Computed values

bare anatase TiO2(101), surface Ti atom (bonded to 5 O, and to C of the adsorbate; 0.7 Å below the adsorbate-free surface's top heavy atom) beside intact adsorbed pyrrole, coverage 0.86 per nm² by r2SCAN ΔSCF on r2SCAN+rVV10 geometries (remark: less sure for a transition metal in a compound) -> initial-state part of the Ti 2p3/2 shift (relative to the substrate's own line) -0.19 eV